{"formula": "IrRh3P8", "sg": "P1", "xc": "LC-ωPBE", "remark": "doubtful: it includes the strain energy of another functional's geometry", "energy of mixing from RhP2 and IrP2 in the P21/c structure [meV/atom]": -0.029}